DFT results

GeSi$_{2}$O$_{6}$ (C222, No. 21), (100) in-plane biaxial strain of +1.2%; r²SCAN; lattice constant a 5.058 Å; lattice constant b 9.124 Å; lattice constant c 5.717 Å; density 2.829 g/cm³; mean distance to the nearest neighbour 1.625 Å; shortest distance from O to its first shell of neighbours 1.608 Å
wurtzite ZnTe (P63mc), +0.8% biaxial strain in the (0001) plane; GGA-PBE; lattice constant a 4.395 Å; lattice constant c 7.146 Å; density 5.362 g/cm³; mean distance to the nearest neighbour 2.684 Å; shortest distance from Zn to its first shell of neighbours 2.684 Å; longest distance from Zn to its first shell of neighbours 2.689 Å [experiment: unstrained ZnTe (F-43m): density 5.64 g/cm³ (300 K); unstrained ZnTe (hexagonal high-temperature form, P63mc): a = 4.31, c = 7.09 Å (high-temperature form, above 430 C)]
ordered GeSe$_{0.75}$Te$_{0.25}$ (Pm, No. 6); rev-vdW-DF2; energy of formation -0.19 eV per atom
InGaAlP3 (P3m1), +3% shear strain between [0001] and [11-20]; GW (G0W0 from PBE); theoretical smallest direct gap 1.609 eV
GeCSe$_{4}$ (Cc, No. 9); GGA-PBE; volume 27.3 Å³ per atom
BaCaHf2O6 (P4/mmm); LDA; shear modulus (Hill average) 96.29 GPa; Young's modulus (Hill average) 246.6 GPa; elastic constant C11 391.2 GPa; elastic constant C12 90.24 GPa; elastic constant C13 81.61 GPa
B$_{2}$AlN$_{3}$ (Cm, No. 8); MACE-MPA-0 (machine-learned potential); volume 7.4 Å³ per atom
ordered SnSe$_{0.5}$Te$_{0.5}$ (P4/mmm, No. 123); GGA-PBEsol; volume 28.8 Å³ per atom
Cs$_{2}$Tl$_{2}$I$_{3}$Cl$_{3}$ (R3m, No. 160), (0001) in-plane biaxial strain of -0.5%; HSE06@PBE; theoretical band gap 1.03 eV
NiCu2Ag (P4/mmm), on the lattice of NiCu2Zn; GGA-PBEsol; density of states within about 0.2 eV of the Fermi level 0.512 states/eV per atom; largest spin moment on one atom 0.000 μB
Pb$_{2}$TiRuO$_{6}$ (lead titanium ruthenium oxide) (Fm-3m, No. 225); GGA-PBE; density of states at the Fermi level 0.248 states/eV per atom; spin polarisation near the Fermi level -99.13 %; largest spin moment on one atom 1.056 μB
Mg$_{2}$Cd$_{4}$Se$_{3}$Te$_{3}$ (P3m1, No. 156), uniaxial strain ε = -2.4% along [11-20]; r²SCAN; theoretical band gap 0.85 eV